ThCrS$_{3}$(001) surface (Pnma, orthorhombic), 11.7 Å film | HSE06 (remark: not the ground state; doubtful) | calculated band gap 0.31 eV
Ni$_{4}$Au$_{2}$Cu$_{2}$Ag (Cm, monoclinic) | HISS | calculated band gap 0.00 eV
RhPdAs (P-62m, hexagonal) | PBEsol | calculated band gap 0.00 eV
Nb$_{2}$Ni(100) surface (I4/mcm, tetragonal), 9.2 Å film | HSEsol | calculated band gap 0.00 eV
VNi$_{3}$(10-10) surface (P6$_{3}$/mmc, hexagonal), 8.5 Å film | HISS | calculated band gap 0.00 eV
In$_{2}$Al$_{3}$P$_{4}$Sb (R3m, rhombohedral) | HSE06 | calculated band gap 1.27 eV
SnBr$_{2}$ (P6$_{3}$/m, hexagonal) | r²SCAN | calculated band gap 2.85 eV; vs lab value: SnBr2 (Pnma): band gap 3.4 eV
La$_{2}$RuIr$_{3}$(10-10) surface (P6$_{3}$/mmc, hexagonal), 14.1 Å film | PBEsol | calculated band gap 0.00 eV
CaGaAsO (P6$_{3}$mc, hexagonal) | r²SCAN | calculated band gap 2.09 eV
Ru$_{2}$Al$_{3}$ (Fmmm, orthorhombic) | r²SCAN | calculated band gap 0.00 eV
V$_{2}$SnPt$_{2}$Se$_{10}$ (Cm, monoclinic), nanosheet, 2 layers | r²SCAN+D3(BJ) (remark: doubtful: the gap is so narrow that the bands may be crossed or inverted) | calculated band gap 0.03 eV
Mg$_{3}$RuPd$_{2}$InGe$_{2}$ (Amm2, orthorhombic) | PBEsol | calculated band gap 0.00 eV
Sc2RuAl3 (P63/mmc) | r²SCAN | calculated band gap 0.00 eV
Zr$_{3}$HfTi$_{2}$GeSi$_{2}$ (Amm2, orthorhombic) | PBEsol | calculated band gap 0.00 eV
Zr3AlSe (Cmcm) | BLYP | calculated band gap 0.00 eV
ZrTi5C6 (C2/m), (010) surface, 13.9 Å film | HISS | calculated band gap 0.00 eV
Ca2Pt2Ge (Fdd2), (100) surface, 9.7 Å film | r²SCAN+SOC | calculated band gap 0.00 eV
ScV2B6 (P6/mmm), (10-10) surface, 4.5 Å film | r²SCAN | calculated band gap 0.00 eV
Si (C2/m), (100) surface, 12.0 Å film, hydrogen-capped | HISS | calculated band gap 1.97 eV; vs lab value: bulk Si (diamond, Fd-3m): band gap 1.14 eV (298 K)
HfZr2S6 (R-3) | N12-SX | calculated band gap 1.95 eV
BaGa$_{3}$Al (I4mm, tetragonal) | N12 | calculated band gap 0.00 eV
InGa$_{2}$Sb$_{3}$(010) surface (Cmc2$_{1}$, orthorhombic), 11.4 Å film | HISS | calculated band gap 0.98 eV
BaSr$_{3}$Au$_{4}$Sn$_{2}$ (C2, monoclinic) | SCAN+rVV10 | calculated band gap 0.00 eV
Au$_{2}$AlGaS$_{4}$ (I222, orthorhombic) | optB88-vdW | calculated band gap 1.16 eV
Hf$_{3}$SnSe$_{6}$Te$_{2}$ (Cm, monoclinic), nanosheet, 2 layers | BEEF-vdW | calculated band gap 0.00 eV
ScAsO4 (Cmcm) | HSE06 | calculated band gap 4.93 eV
BaRh$_{2}$In, (10-10) slab, about 12 Å thick (on the ordered crystal's own axes), with Ir for the outermost Rh | HSE06 | calculated band gap 0.00 eV
SrN(001) surface (C2/m, monoclinic), 13.3 Å film | HSE06 | calculated band gap 0.00 eV
Pt$_{2}$Ni$_{3}$Al$_{5}$ (P2/m, monoclinic) | HSE06 | calculated band gap 0.00 eV
MnAl$_{4}$(110) surface (I4/m, tetragonal), 13.2 Å film | LDA | calculated band gap 0.00 eV
UNi$_{2}$As$_{2}$(100) surface (P4/nmm, tetragonal), 8.3 Å film | PBEsol | calculated band gap 0.00 eV
TlAgMnSnBr6 (R3) | DD-r²SCANH | calculated band gap 3.54 eV